Calculated properties

We ran WC on BaSrNb2O6 (space group P4/mmm, #123) (remark: doubtful) and found that its electronic DOS in a window of about ±0.2 eV centered on the Fermi energy is 0.253 states/eV per atom.
When D022 NbPd3 (space group I4/mmm, #139) (ε_biax = +1.6% in the (100) plane) is calculated with PBE, the electronic DOS in a window of about ±0.2 eV centered on the Fermi energy is 0.499 states/eV per atom, the ⟨vF⟩ is 4.416 10⁵ m/s, the energy difference ΔE with respect to the unstrained lattice is 5.090 meV atom⁻¹ and the mean in-plane stress σ∥ (positive = tensile) is 3.239 GPa.
We ran PBEsol on TiNi2Cu (space group Fm-3m, #225) and found that its electronic DOS in a window of about ±0.2 eV centered on the Fermi energy is 0.915 states/eV per atom and its ⟨vF⟩ is 3.335 10⁵ m/s.
We ran PBEsol on ordered Ta0.5Nb0.5C (space group R-3m, #166) (+2.25% [0001] uniaxial strain, lateral dimensions fixed) and found that its electronic DOS in a window of about ±0.2 eV centered on the Fermi energy is 0.344 states/eV per atom, its ⟨vF⟩ is 7.417 10⁵ m/s, its energy difference ΔE with respect to the unstrained lattice is 9.528 meV atom⁻¹ and its axial stress under uniaxial loading (tensile positive) is 12.23 GPa.
We ran PBE on Sn2GeC (space group P-4m2, #115) and found that its electronic DOS in a window of about ±0.2 eV centered on the Fermi energy is 0.185 states/eV per atom and its ⟨vF⟩ is 3.835 10⁵ m/s.
We ran RPBE on TiNbCN (space group R3m, #160) (applied [1-100]–[0001] shear of +3.38%) and found that its electronic DOS in a window of about ±0.2 eV centered on the Fermi energy is 0.355 states/eV per atom.
We ran PBE on TiMo7 (space group Im-3m, #229) and found that its electronic DOS in a window of about ±0.2 eV centered on the Fermi energy is 0.551 states/eV per atom.
When Cu3Au-type Pt3Sn is calculated with revPBE, the electronic DOS in a window of about ±0.2 eV centered on the Fermi energy is 0.295 states/eV per atom and the ⟨vF⟩ is 2.955 10⁵ m/s.
We ran PBE+D3(BJ) on HfReS2Te2 (space group P3m1, #156) (keeping the MoReS2Te2 lattice) and found that its electronic DOS in a window of about ±0.2 eV centered on the Fermi energy is 0.771 states/eV per atom.
When WAs (space group I41md) (on the lattice of TaAs) is calculated with r²SCAN, the electronic DOS in a window of about ±0.2 eV centered on the Fermi energy is 0.640 states/eV per atom and the ⟨vF⟩ is 4.009 10⁵ m/s.
When TaW7 (space group P2/m, #10) is calculated with optB88-vdW, the electronic DOS in a window of about ±0.2 eV centered on the Fermi energy is 0.419 states/eV per atom.
When CaTaO3 (space group Pm-3m) is calculated with PBE, the electronic DOS in a window of about ±0.2 eV centered on the Fermi energy is 0.227 states/eV per atom.
When Ti2AgCu (space group P4mm, #99) (applied [001]–[100] shear of +3.38%) is calculated with r²SCAN, the electronic DOS in a window of about ±0.2 eV centered on the Fermi energy is 0.543 states/eV per atom and the ⟨vF⟩ is 3.807 10⁵ m/s.
When FeCo2Sn3 (space group Cmmm) is calculated with LDA, the electronic DOS in a window of about ±0.2 eV centered on the Fermi energy is 1.086 states/eV per atom, the spin polarization ratio near the Fermi energy is -63.58 % and the maximum site-projected spin moment is 1.230 μ_B.
When Ag3As (space group Pmm2) (+2% biaxial strain in the (001) plane) is calculated with optB86b-vdW, the electronic DOS in a window of about ±0.2 eV centered on the Fermi energy is 0.311 states/eV per atom, the ⟨vF⟩ is 7.210 10⁵ m/s, the energy difference ΔE with respect to the unstrained lattice is 4.254 meV atom⁻¹ and the mean in-plane stress σ∥ (positive = tensile) is 1.834 GPa.
When ReRu (space group P3m1, #156) (ε_biax = +3% in the (0001) plane) is calculated with r²SCAN, the electronic DOS in a window of about ±0.2 eV centered on the Fermi energy is 0.709 states/eV per atom.